According to HSE06 hybrid DFT, C on Si's site next to F on C's site in 4H-SiC [P63mc] (on the hexagonal site of Si and the quasi-cubic site of C, net spin 0 μB at charge +1 and 1 μB at charge 0) (remark: may be a broken-symmetry spin state; the carrier changes its orbital on the way; one vibration describes it poorly; such barriers missed their lab check, and real ones can be far lower) has a nonradiative hole capture barrier in the Marcus approximation, charge state 0 before capture of 0.60 eV.

At the harmonic transition-state theory on RPBE//rev-vdW-DF2 level, the reaction Al(CH3)2Cl* → Al(CH3)2* + Cl* on Al/Ni-terminated NiAl(110) precovered with 3.2 CH2CHCH2 per nm² (0.94 nm² cell) (remark: the saddle has no imaginary mode on a rigid slab; may be too fast, as any rise to the separated fragments isn't counted; the reactant is unbound in this method, so this means little) shows a base-10 logarithm of the forward reaction rate constant in s⁻¹ at 200 °C of 5.4, a base-10 logarithm of the forward reaction rate constant in s⁻¹ at 300 °C of 6.7 and a base-10 logarithm of the forward reaction rate constant in s⁻¹ at 400 °C of 7.6.

At the r2SCAN meta-GGA level, Al3Sc [Pm-3m] (L12 structure, under a constant hydrostatic pressure of 8 GPa, in shear on (111) along [11-2], other stresses relaxed, stress and strain counted from the hydrostatic state) shows an Al–Al distance for the most elongated Al–Al neighbor pair under 17.5% shear strain of 3.105 angstrom, an Al–Al distance for the most elongated Al–Al neighbor pair under 19.5% shear strain of 3.141 angstrom, an Al–Al distance for the most elongated Al–Al neighbor pair under 21% shear strain of 3.168 angstrom, an Al–Al distance for the most elongated Al–Al neighbor pair under 21.9% shear strain of 3.184 angstrom, an Al–Al distance for the most elongated Al–Al neighbor pair under 22.8% shear strain of 3.198 angstrom and an Al–Al distance for the most elongated Al–Al neighbor pair under 24.5% shear strain of 3.227 angstrom.

According to transition-state theory on RPBE//r2SCAN+rVV10, the etch step (*Ge)2(*GeH)Ge(OH) + HBr(g) → (*Ge)2(*GeH)GeBr + H2O(g) (HBr replacing OH) on slab of Ge(100)-(2×1) with one OH and one H bonded to every dimer, OH lining one side of the row and H the other (at the Ge whose 1.80 Å bond ruptures, initially bound to O at 1.80 Å and to Ge at 2.44, 2.45 and 2.52 Å, lateral cell area 1.28 nm²) (remark: r2SCAN+rVV10 missed its lab check on barriers; a higher saddle may lie on the way; the saddle covers only a later part of the step) has a log10 of the reaction rate per free site in s⁻¹ from the gas phase at 1 Torr and 600 °C of 2.7.

At the r2SCAN+rVV10 level, perovskite-structured NaTaO₃ ((110) film at +2% biaxial strain, space group Pna21, pseudocubic axes a ≤ b) (remark: this method missed its lab check; functionals disagree on how polar it is; the cell is polar, so this may be a frozen ferroelectric's response; its force constants are noisier than usual; r2SCAN+rVV10 missed a lab check of how strain shifts anatase's soft mode; the soft mode is very sensitive to the pseudopotentials) shows a frequency of the soft mode polarized along a of 100 cm-1, a b-axis soft-mode frequency of 100 cm-1, a frequency of the soft mode polarized along c of 64 cm-1, a proportion of the ionic dielectric response along a arising from the soft phonon of 0.43, a fractional soft-mode contribution to ε_ion along b of 0.43 and a soft-mode dielectric strength normalised to the sum over all polar phonons (E ∥ c) of 0.25.

According to HSE06 hybrid DFT, Tm-doped, O-deficient tetragonal Hf₀.₅Zr₀.₅O₂ (P42/nmc) with Tm on 6.25% of cation sites and compensating vacancies on 1.56% of O sites (no applied stress, one SQS realization with cell contents Hf₁₅Zr₁₅Tm₂O₆₃) (remark: not checked against measurements) has an average high-frequency dielectric constant ε_∞ of 4.55.

At the HSE06 hybrid DFT level, the As_O defect in monoclinic zirconium oxide [P2₁/c, No. 14] (at the O site with 3 Zr neighbors (average distance 2.09 Å), spin moment 1 μB in the +6 charge state and 0 μB in the +5 charge state, with the +5 charge state in a metastable structure) (remark: it has rearranged away from the named sites; one charge is never the lowest (negative U); an unsure charge correction; the host also self-traps holes; such barriers missed their lab check, and real ones can be far lower) shows an E_b,p (classical, CC diagram, q = +5 before capture) of 0.01 eV and a nonradiative hole capture barrier in the Marcus approximation, charge state +5 before capture of 0.02 eV.

At the BEEF-vdW on rev-vdW-DF2 geometries level, an ordered monolayer of the aminosilane C8H21NSi (O-H* + R-SiMe2(NMe2) → O-SiMe2R* + HNMe2, R = butyl) on hydroxylated α-Al2O3(1-102), with 4.1 terminal OH and 4.1 bridging OH per nm² (2.74 molecules per nm², 2 per cell) (remark: this kind of calculation missed its lab check; such changes were mostly too negative) shows a vacuum level shift ΔE_vac on coating, excluding band bending of 0.23 eV.

At the RPBE//rev-vdW-DF2 level, the reaction SiH3CH3* → SiH2CH3* + H* on Si-terminated PtSi(011) (axes b < a < c) precovered with 3.8 CH3 per nm² (simulation cell of 1.58 nm² in the surface plane) (remark: the reactant is unbound in this method, so this means little) shows a reaction barrier measured from the adsorbed reactant of 0.77 eV.

According to r2SCAN+rVV10, polar orthorhombic (Pca21) Hf₀.₅Zr₀.₅O₂ with Ge on 3.12% of the cation sites and Ce on 3.12% of the cation sites (no applied stress, Hf₁₅Zr₁₅GeCeO₆₄ quasirandom supercell (one configuration), homogeneous reversal via polar-spacer layer interchange) (remark: not checked against measurements; another path to the same state is lower) has a polarization switching barrier of 77.6 meV per formula unit.

According to r2SCAN+rVV10, the ligand transfer F* + SiHCl(CH3)2 → Cl* + SiHF(CH3)2, which hands Cl to the added Zn atom (originally bonded to 5 F) on ZnF₂(110) with a single extra ZnF₂ formula unit (lateral cell area of 1.65 nm²) has a transition-state Bader charge of the reacting F atom of -0.85 e, a transition-state Bader charge of the reacting Si atom of 2.91 e and a transition-state Bader charge of the reacting Cl atom of -0.63 e.

According to r2SCAN+rVV10 on rescaled rev-vdW-DF2 geometries, Zr in place of one Rh atom 1.2 Å below the Rh(110) surface (remark: the same calculation in rev-vdW-DF2 missed its lab check on pure metals) has a ΔE_sub (Zr from Zr(s), Rh to Rh(s)) of -2.85 eV and a ΔE_seg (this site minus the equivalent site at 5.2 Å depth) of -0.52 eV.

At the DFT (PBEsol) level, ZnO:Sn with compensating cation vacancies, layered hexagonal with the layers fixed flat, cation-site fractions 4.17% Sn and 4.17% vacant (no applied stress, one SQS realization with cell contents Zn₄₄Sn₂O₄₈) (remark: not checked against measurements) shows a unit-cell parameter a of 3.418 angstrom and a c of 4.511 angstrom.

At the r2SCAN + harmonic transition-state theory level, Pᵢ diffusion in Pt (platinum) [Fm3̄m, No. 225] (PH₃/H₂ atmosphere at 1 bar per gas, treated as a dilute solid solution with no compound precipitation) (remark: not checked against measurements; run without spin, though r2SCAN would give the crystal moments; the small cell strains the saddle, raising its energy) shows a log₁₀ of the permeability Φ (atoms m⁻¹ s⁻¹) at 100 °C of 1.8 and a log₁₀ of the permeability Φ (atoms m⁻¹ s⁻¹) at 400 °C of 11.3.

According to RPBE ΔSCF on r2SCAN+rVV10 geometries, a Cl atom (bonded to 2 Ir of the surface) of the adsorbed product of the step MoCl4* → MoCl3* + Cl* (earlier: MoCl5 dissociates at its bond to Cl) on bare Ir(111) (coverage 0.98 per nm²) (remark: not checked against measurements; the product may have lower forms) has a Cl 2p3/2 binding energy shift relative to Cl bonded to H in gas-phase HCl (work function of the adsorbate-free surface added) of -3.85 eV.

According to DD-PBE0 on HSE06 geometries, B_Ga–Zn_Ga in GaN (gallium mononitride) (defect charge 0, electron spin 1/2, point symmetry ~C1) has a summed spin population Σρ(B) of 0.00 electrons, a summed spin population Σρ(Ga) of -0.01 electrons, a summed spin population Σρ(N) of 1.01 electrons and a summed spin population Σρ(Zn) of 0.00 electrons.